Calculated properties

At the r²SCAN+rVV10 level, CsRbSe [No. 129] shows a density of 3.98 g/cm³, an energy above competing phases of 34 meV/atom and a cohesive energy of 2.71 eV/atom. According to r²SCAN+rVV10, B2F7Rb [No. 4] has a density of 2.87 g/cm³, an energy above competing phases of 3 meV/atom and a cohesive energy of 5.14 eV/atom. At the DFT (r2SCAN) level, BrMg3OP [No. 160] shows a density of 3.06 g/cm³, an energy above competing phases of 255 meV/atom and a cohesive energy of 3.62 eV/atom. At the DFT (r2SCAN) level, AlB4V [No. 47] shows a density of 4.15 g/cm³, a cohesive energy of 5.89 eV/atom and a states at Fermi level of 0.196 per eV per atom. According to r²SCAN+rVV10, Br3NaSn [No. 9] has a density of 3.90 g/cm³ and a cohesive energy of 3.00 eV/atom. At the DFT (r2SCAN) level, ScMgRh2 [Fm-3m] shows a density of 7.32 g/cm³, a cohesive energy of 4.99 eV/atom and a states at Fermi level of 0.413 per eV per atom. At the r²SCAN+rVV10 level, I4LiY [No. 10] shows a density of 4.53 g/cm³, an energy above competing phases of 10 meV/atom and a cohesive energy of 3.49 eV/atom. At the r²SCAN+rVV10 level, CrInS2 [No. 8] shows a density of 4.62 g/cm³ and a cohesive energy of 3.94 eV/atom. At the DFT (r2SCAN) level, CaF6Pb2 [No. 189] shows a density of 7.38 g/cm³, an energy above competing phases of 23 meV/atom and a cohesive energy of 4.54 eV/atom. At the r²SCAN+rVV10 level, Cl10Hf3 [No. 8] shows a density of 4.50 g/cm³, an energy above competing phases of 129 meV/atom and a cohesive energy of 4.53 eV/atom. According to DFT (r2SCAN), LuO4Pa [No. 166] has a density of 10.27 g/cm³, an energy above competing phases of 18 meV/atom and a cohesive energy of 7.64 eV/atom. At the r²SCAN+rVV10 level, KLiBe2F6 [P1] shows a density of 2.43 g/cm³, an energy above competing phases of 19 meV/atom and a cohesive energy of 4.96 eV/atom. According to DFT (r2SCAN), BeHfZn [No. 187] has a density of 9.46 g/cm³, a cohesive energy of 4.11 eV/atom and a states at Fermi level of 0.198 per eV per atom. According to r²SCAN+D3, Br3Sb [No. 146] has a density of 4.16 g/cm³. In the lab, Br3Sb (phase not stated) shows a density of 4.3 g/cm³ (298 K). At the DFT (r2SCAN) level, TiCrC2 [P63/mmc] shows a density of 5.68 g/cm³, an energy above competing phases of 61 meV/atom, a cohesive energy of 6.28 eV/atom and a states at Fermi level of 0.08 per eV per atom. At the r²SCAN+rVV10 level, CaLa2Se4 [I-42d] shows a density of 5.75 g/cm³, an energy above competing phases of 6 meV/atom and a cohesive energy of 5.41 eV/atom. According to DFT (r2SCAN), AlMoTi2 [No. 225] has a density of 5.72 g/cm³, an energy above competing phases of 7 meV/atom, a cohesive energy of 5.00 eV/atom and a states at Fermi level of 0.74 per eV per atom. At the r²SCAN+rVV10 level, BaCdFSb [No. 129] shows a density of 6.36 g/cm³, an energy above competing phases of -37 meV/atom and a cohesive energy of 3.86 eV/atom. According to DFT (r2SCAN), O2Ti [No. 65] has a density of 3.94 g/cm³, an energy above competing phases of 117 meV/atom and a cohesive energy of 6.66 eV/atom. In the lab, O2Ti (phase not stated) shows a cohesive energy of 6.59 eV per atom (atomization enthalpy at 298 K, from measured heats, thermochemical cycle). In the lab, O2Ti (rutile, P42/mnm) shows a density of 4.26 g/cm³ (white pigment). According to DFT (r2SCAN), BeKSb [No. 194] has a density of 3.39 g/cm³, an energy above competing phases of 23 meV/atom and a cohesive energy of 2.76 eV/atom. At the DFT (r2SCAN) level, Hf3N [No. 167] shows a density of 13.16 g/cm³, an energy above competing phases of 23 meV/atom, a cohesive energy of 7.00 eV/atom and a states at Fermi level of 0.66 per eV per atom. At the DFT (r2SCAN) level, LuScAu2Ge2 [P3m1] shows a density of 10.89 g/cm³, an energy above competing phases of 2 meV/atom, a cohesive energy of 4.63 eV/atom and a states at Fermi level of 0.12 per eV per atom. At the DFT (r2SCAN) level, CuPt [No. 194] shows a density of 15.75 g/cm³ and a states at Fermi level of 0.39 per eV per atom. In experiments on CuPt (rhombohedral mineral, R-3m), the density is 15.63 g/cm³ (calculated from X-ray cell). According to DFT (r2SCAN), Ca7Mg5O24Te4 [No. 3] has a density of 4.66 g/cm³, an energy above competing phases of 26 meV/atom and a cohesive energy of 5.01 eV/atom.